NbI4 in Cmc21 by r2SCAN+D4 → formation energy -0.58 eV per atom; vs experimental value: formation enthalpy = -260 kJ/mol
Fe2Ga5Zn in P42/m, tetragonal by r²SCAN → density 6.94 g/cm³, energy above competing phases 31 meV/atom, cohesive energy 3.19 eV/atom
Ca3LiMg5P5S in P3m1, trigonal by HSE → calculated least direct gap 1.91 eV, density 2.29 g/cm³, energy above competing phases 14 meV/atom
NPbSc2 in P63/mmc, hexagonal by GGA-PBEsol → magnetic moment 0.00 μB per atom